Simulation summary

LAK on r2SCAN geometries gives a Zn atom (bonded to 4 O; 3.56 Å from the defect) at an O vacancy holding one H (charge -1; as H on metal; the missing O was bonded to 1 Ga and 3 Zn; nearest metals Ga at 1.6 Å, Zn at 1.7 Å, Zn at 2.1 Å, Zn at 2.2 Å and Zn at 3.0 Å) in amorphous Ga-Zn oxide (Ga:Zn = 1:5) (remark: such values missed their lab check; a learned potential made the glass; it may ionize in a larger cell; metals trap two of the electrons, and in HSE06 such forms are almost never as stable as charge +1) a quadrupole coupling C_Q of ⁶⁷Zn of 34.2 MHz.
HSE06 on r2SCAN geometries predicts that a Zn atom (bonded to 4 O; 2.45 Å from the defect) at an O vacancy with one H 2.1 Å away (charge -1; as H on metal; the missing O was bonded to 1 Ga and 2 Zn; the metals nearest to the vacant site are Ga at 1.5 Å, Zn at 1.6 Å, Zn at 1.9 Å, Ga at 3.3 Å and Zn at 3.4 Å) in non-crystalline In–Ga–Zn oxide with [In]:[Ga]:[Zn] = 1:1:4 (remark: such values missed their lab check; a learned potential made the glass; it may ionize in a larger cell; metals trap two of the electrons, and in HSE06 such forms are almost never as stable as charge +1) has a quadrupole coupling C_Q of ⁶⁷Zn of -24.3 MHz.
HSE06 on r2SCAN geometries predicts that a Zn atom (bonded to 4 O; 3.54 Å from the defect) at an O vacancy with one H 2.4 Å away (charge -1; as H on metal; the missing O was bonded to 1 Ga and 3 Zn; the metals nearest to the vacant site are Zn at 1.6 Å, Ga at 1.8 Å, Zn at 2.0 Å, Zn at 2.5 Å and Zn at 3.5 Å) in Ga-Zn-O in the amorphous phase (Ga:Zn at. ratio 1:2) (remark: such values missed their lab check; a learned potential made the glass; metals trap two of the electrons, and in HSE06 such forms are almost never as stable as charge +1) has a quadrupole coupling C_Q of ⁶⁷Zn of -21.4 MHz.
HSE06 on r2SCAN geometries predicts that a Zn atom (bonded to 4 O; 3.61 Å from the defect) at interstitial H (charge +1; as a hydroxyl; nearest metals Zn at 2.4 Å, Zn at 2.5 Å, Zn at 2.5 Å, Ga at 3.0 Å and Zn at 3.0 Å) in Ga-Zn-O in the amorphous phase (Ga:Zn at. ratio 1:1) (remark: such values missed their lab check; a learned potential made the glass) has a quadrupole coupling C_Q of ⁶⁷Zn of 23.4 MHz.
LAK on r2SCAN geometries predicts that a Zn atom (neighbours O at 1.97, 2.04, 2.07 and 2.16 Å; H at 1.73 Å; nearest metal In at 2.99 Å; 1.52 Å from the defect) at an O vacancy holding one H (charge -1; as H on metal; the missing O was bonded to 1 In, 1 Ga and 1 Zn; nearest metals Zn at 1.5 Å, In at 2.1 Å, Ga at 2.5 Å, Zn at 3.3 Å and Zn at 3.4 Å) in amorphous In-Ga-Zn oxide (In:Ga:Zn = 5:1:3) (remark: such values missed their lab check; a learned potential made the glass; it may ionize in a larger cell; metals trap two of the electrons, and in HSE06 such forms are almost never as stable as charge +1) has a quadrupole coupling C_Q of ⁶⁷Zn of 16.2 MHz and a field-gradient asymmetry η of 0.34.
HSE06 on r2SCAN geometries gives a Zn atom (bonded to 4 O at 1.96 to 2.09 Å) in non-crystalline In–Ga–Zn oxide with [In]:[Ga]:[Zn] = 2:3:1 (defect-free, melt-quenched sample 7) (remark: such values missed their lab check; a learned potential made the glass) a quadrupole coupling C_Q of ⁶⁷Zn of 10.4 MHz.
LAK on r2SCAN geometries gives a Zn atom (bonded to 5 O; 3.75 Å from the defect) at an O vacancy (charge 0; the missing O was bonded to 1 In and 3 Zn; nearest metals Zn at 1.7 Å, Zn at 1.9 Å, Zn at 2.0 Å, In at 2.6 Å and Zn at 3.1 Å) in In-Zn-O in the amorphous phase (In:Zn at. ratio 1:5) (remark: such values missed their lab check; a learned potential made the glass; it may ionize in a larger cell) a quadrupole coupling C_Q of ⁶⁷Zn of -21.5 MHz.
DFT (r2SCAN) gives a Zn atom (bonded to 5 O; 3.60 Å from the defect) at interstitial H (charge -1; as H on metal; nearest metals Zn at 1.6 Å, In at 2.2 Å, Zn at 2.4 Å, Zn at 3.1 Å and In at 3.3 Å) in amorphous In-Zn oxide (In:Zn = 1:2) (remark: such values missed their lab check; a learned potential made the glass; usually not the lowest form at this charge) a quadrupole coupling C_Q of ⁶⁷Zn of 12.5 MHz and a field-gradient asymmetry η of 0.72.
HSE06 on r2SCAN geometries predicts that a Zn atom (bonded to 4 O at 1.89 to 2.15 Å) in non-crystalline In–Ga–Zn oxide with [In]:[Ga]:[Zn] = 2:1:3 (defect-free, melt-quenched sample 7) (remark: such values missed their lab check; a learned potential made the glass) has a quadrupole coupling C_Q of ⁶⁷Zn of -26.5 MHz.
HSE06 on r2SCAN geometries predicts that a Zn atom (bonded to 4 O; 3.28 Å from the defect) at an O vacancy holding two H (charge 0; as two H on metals; the missing O was bonded to 2 In, 1 Ga and 1 Zn; nearest metals In at 2.0 Å, Ga at 2.3 Å, Zn at 2.6 Å, In at 2.6 Å and Zn at 3.5 Å) in low-density non-crystalline InGaZnO4 (mass density 4.75 g/cm³) (remark: such values missed their lab check; a learned potential made the glass; includes a lasting rearrangement of the glass) has a quadrupole coupling C_Q of ⁶⁷Zn of -18.9 MHz.
LAK on r2SCAN geometries gives a Zn atom (bonded to 4 O; 2.31 Å from the defect) at an O vacancy (charge +2; the missing O was bonded to 1 In, 1 Ga and 1 Zn; nearest metals In at 2.1 Å, Zn at 2.3 Å, Ga at 2.6 Å, Ga at 3.7 Å and Ga at 3.9 Å) in non-crystalline In–Ga–Zn oxide with [In]:[Ga]:[Zn] = 1:2:1 (remark: such values missed their lab check; a learned potential made the glass; the sign means little, as η is near 1) a quadrupole coupling C_Q of ⁶⁷Zn of -36.9 MHz.
LAK on r2SCAN geometries predicts that a Zn atom (with a share of the trapped electrons; neighbours O at 2.05, 2.13 and 2.17 Å; nearest metal Zn at 2.60 Å; 1.56 Å from the defect) at an O vacancy (charge 0; the missing O was bonded to 4 Zn; nearest metals Zn at 1.5 Å, Zn at 1.6 Å, Zn at 1.7 Å, Zn at 2.9 Å and Zn at 3.2 Å) in amorphous In-Ga-Zn oxide (In:Ga:Zn = 5:1:6) (remark: such values missed their lab check; a learned potential made the glass) has a quadrupole coupling C_Q of ⁶⁷Zn of 20.5 MHz and a field-gradient asymmetry η of 0.31.
HSE06 on r2SCAN geometries predicts that a Zn atom (neighbours O at 1.91, 1.95, 1.99 and 2.03 Å; nearest metal Ga at 2.83 Å; 2.49 Å from the defect) at an O vacancy (charge +2; the missing O was bonded to 2 Ga and 1 Zn; nearest metals Ga at 2.0 Å, Ga at 2.1 Å, Zn at 2.5 Å, Ga at 3.6 Å and Zn at 3.7 Å) in amorphous Ga-Zn oxide (Ga:Zn = 5:1) (remark: such values missed their lab check; a learned potential made the glass) has a quadrupole coupling C_Q of ⁶⁷Zn of 17.8 MHz and a field-gradient asymmetry η of 0.47.
DFT (r2SCAN) gives a Zn atom (bonded to 5 O; 3.52 Å from the defect) at interstitial H (charge +1; as a hydroxyl; nearest metals Ga at 2.4 Å, Zn at 2.4 Å, Ga at 2.9 Å, Zn at 3.0 Å and In at 3.3 Å) in non-crystalline In–Ga–Zn oxide with [In]:[Ga]:[Zn] = 2:1:2 (remark: such values missed their lab check; a learned potential made the glass) a quadrupole coupling C_Q of ⁶⁷Zn of -14.2 MHz and a field-gradient asymmetry η of 0.73.
HSE06 on r2SCAN geometries gives a Zn atom (bonded to 4 O; 3.46 Å from the defect) at an O vacancy holding two H (charge 0; as two H on metals; the missing O was bonded to 4 In; nearest metals In at 2.1 Å, In at 2.3 Å, In at 2.4 Å, In at 2.8 Å and Zn at 3.7 Å) in amorphous In-Zn oxide (In:Zn = 2:1) (remark: such values missed their lab check; a learned potential made the glass) a quadrupole coupling C_Q of ⁶⁷Zn of 19.5 MHz.
HSE06 on r2SCAN geometries predicts that a Zn atom (bonded to 4 O; 3.89 Å from the defect) at interstitial H (charge -1; as a hydroxyl; nearest metals Zn at 2.4 Å, Zn at 2.4 Å, Zn at 2.7 Å, Zn at 2.8 Å and Zn at 2.9 Å) in In-Zn-O in the amorphous phase (In:Zn at. ratio 1:3) (remark: such values missed their lab check; a learned potential made the glass; it may ionize in a larger cell; metals trap two of the electrons, and in HSE06 such forms are almost never as stable as charge +1; includes a lasting rearrangement of the glass) has a quadrupole coupling C_Q of ⁶⁷Zn of 23.4 MHz.
DFT (r2SCAN) predicts that a Zn atom (bonded to 4 O; 3.90 Å from the defect) at interstitial H (charge +1; as a hydroxyl; nearest metals In at 2.4 Å, In at 2.4 Å, Ga at 2.4 Å, Zn at 2.6 Å and Zn at 3.2 Å) in non-crystalline In–Ga–Zn oxide with [In]:[Ga]:[Zn] = 3:1:2 (remark: such values missed their lab check; a learned potential made the glass) has a quadrupole coupling C_Q of ⁶⁷Zn of 19.0 MHz and a field-gradient asymmetry η of 0.63.
DFT (r2SCAN) predicts that a Zn atom (bonded to 4 O; 3.30 Å from the defect) at interstitial H (charge +1; as a hydroxyl; nearest metals Ga at 2.3 Å, Ga at 2.6 Å, Ga at 2.7 Å, Ga at 3.1 Å and Ga at 3.3 Å) in Ga-Zn-O in the amorphous phase (Ga:Zn at. ratio 2:1) (remark: such values missed their lab check; a learned potential made the glass; includes a lasting rearrangement of the glass) has a quadrupole coupling C_Q of ⁶⁷Zn of -19.7 MHz and a field-gradient asymmetry η of 0.53.
DFT (r2SCAN) predicts that a Zn atom (bonded to 4 O; 3.78 Å from the defect) at an O vacancy with one H 3.1 Å away (charge -1; as H on metal; the missing O was bonded to 1 In, 1 Ga and 2 Zn; the metals nearest to the vacant site are In at 1.7 Å, In at 2.1 Å, Zn at 2.2 Å, Ga at 2.7 Å and Zn at 3.2 Å) in non-crystalline In–Ga–Zn oxide with [In]:[Ga]:[Zn] = 1:1:2 (remark: such values missed their lab check; a learned potential made the glass; metals trap two of the electrons, and in HSE06 such forms are almost never as stable as charge +1; includes a lasting rearrangement of the glass) has a quadrupole coupling C_Q of ⁶⁷Zn of -24.2 MHz and a field-gradient asymmetry η of 0.50.
LAK on r2SCAN geometries predicts that a Zn atom (bonded to 4 O; 3.99 Å from the defect) at an O vacancy with one H 3.4 Å away (charge -1; as H on metal; the missing O was bonded to 3 In and 1 Zn; the metals nearest to the vacant site are Zn at 1.6 Å, In at 1.9 Å, In at 1.9 Å, In at 2.8 Å and In at 3.4 Å) in In-Zn-O in the amorphous phase (In:Zn at. ratio 1:1) (remark: such values missed their lab check; a learned potential made the glass; it may ionize in a larger cell; metals trap two of the electrons, and in HSE06 such forms are almost never as stable as charge +1; the sign means little, as η is near 1) has a quadrupole coupling C_Q of ⁶⁷Zn of 16.3 MHz.
DFT (r2SCAN) predicts that a Zn atom (bonded to 4 O at 1.95 to 2.05 Å) in non-crystalline In–Ga–Zn oxide with [In]:[Ga]:[Zn] = 2:1:1 (defect-free, melt-quenched sample 8) (remark: such values missed their lab check; a learned potential made the glass) has a quadrupole coupling C_Q of ⁶⁷Zn of 21.7 MHz and a field-gradient asymmetry η of 0.53.
HSE06 on r2SCAN geometries gives a Zn atom (bonded to 4 O; 3.49 Å from the defect) at an O vacancy holding one H (charge +1; as H on metal; the missing O was bonded to 1 Ga and 2 Zn; nearest metals Zn at 1.8 Å, Ga at 1.8 Å, Ga at 2.8 Å, Zn at 2.9 Å and Zn at 3.4 Å) in amorphous In-Ga-Zn oxide (In:Ga:Zn = 1:3:6) (remark: such values missed their lab check; a learned potential made the glass) a quadrupole coupling C_Q of ⁶⁷Zn of 24.8 MHz.